Calculated properties

When a Sb atom (in C8H24GeO2SbSi2; bonded to Ge and 2 Si) of the adsorbed product of the step O-Ge(OMe)3* + Sb(SiMe3)3 → O-Ge(OMe)2(Sb(SiMe3)2)* + SiMe3(OMe) (earlier: Ge(OMe)4 binds at O-H and loses OMe as MeOH) on (101)-oriented α-cristobalite SiO2 with a single-silanol surface concentration of 4.9 × 10¹⁴ cm⁻² (areal coverage of 0.61 per square nanometer) is calculated with r2SCAN ΔSCF on r2SCAN+rVV10 geometries (remark: its lab check passed, but had no case like this; its calibration, in a metal, may not carry over; the product may have lower forms; less sure, as electrons probably drifted into a level that the hole pulls down), the core-level Sb 3d5/2 binding energy (from the vacuum level of the adsorbate-free surface, calibrated to one measured line) is 534.02 eV.